Mg2SiGeO6 (space group #12) by DFT (PBEsol) -> energy of mixing from MgSiO3 and MgGeO3 in the Cmcm structure 8.461 meV/atom